1. trigonal ordered W₀.₅Mo₀.₅N (P3m1), P3m1 atomic arrangement with 12% mixed pairs: SCAN density of states within about 0.4 eV of the Fermi level 0.332 states/eV per atom
2. orthorhombic Ir₂B₃C (Pmn2₁): PW91 density of states within about 0.4 eV of the Fermi level 0.346 states/eV per atom
3. Fe3Se4 (C2/m), spins ferromagnetic: PBE density of states within about 0.4 eV of the Fermi level 0.838 states/eV per atom, spin polarisation near the Fermi level -20.95 %, largest spin moment on one atom 1.176 μB; vs experiment: Fe3Se4 (monoclinic, pseudo NiAs type, C2/m): ordered moment = 2.89 μB (powder, for Fe, 4.2 K, Fe(1) site, 2(c), neutron diffraction)
4. Sr3CdIrO6 (R-3c): PBE (remark: doubtful) density of states within about 0.4 eV of the Fermi level 0.340 states/eV per atom, spin polarisation near the Fermi level -44.78 %
5. thiospinel CuV₂S₄: r2SCAN density of states within about 0.4 eV of the Fermi level 0.583 states/eV per atom, spin polarisation near the Fermi level 91.86 %, largest spin moment on one atom 1.560 μB
6. Ti3CN2 (C2/m): PBEsol density of states within about 0.4 eV of the Fermi level 0.343 states/eV per atom
7. monoclinic Re₂WTiTe₈ (Pm): r²SCAN+rVV10 density of states within about 0.4 eV of the Fermi level 0.404 states/eV per atom
8. monoclinic NiPdIn₂ (C2/m), constrained to the NiAuIn₂ lattice: LDA density of states within about 0.4 eV of the Fermi level 0.475 states/eV per atom
9. trigonal Nb₂Mo₂SSe₇ (P3m1), under biaxial strain of +1% in the (0001) plane, other dimensions fixed: PBE+D3(BJ) (remark: doubtful) density of states within about 0.4 eV of the Fermi level 0.383 states/eV per atom
10. Ti4SSe7 (P3m1), on the lattice of Mo4SSe7: rev-vdW-DF2 density of states within about 0.4 eV of the Fermi level 0.502 states/eV per atom
11. trigonal MnFe₂Ni₉ (P3̄m1): RPBE density of states within about 0.4 eV of the Fermi level 0.770 states/eV per atom, spin polarisation near the Fermi level -43.48 %, largest spin moment on one atom 3.413 μB
12. trigonal VSn₄S₉Se (P3m1), (0001) biaxial strain, ε = +2.4%: PBEsol density of states within about 0.4 eV of the Fermi level 0.223 states/eV per atom, spin polarisation near the Fermi level 74.53 %, largest spin moment on one atom 1.325 μB